First-principles data

Formula & Symmetry & System & Method & Remark & Charge-state -4 formation energy (EF at the VB maximum) [eV] \\
\hline
hexagonal CuY3SiS7 & P63, No. 173 & point defect Vac_Si, growth conditions giving the lowest defect formation energy & r²SCAN with HSE06 band edges & further charges may be stable & 8.64 \\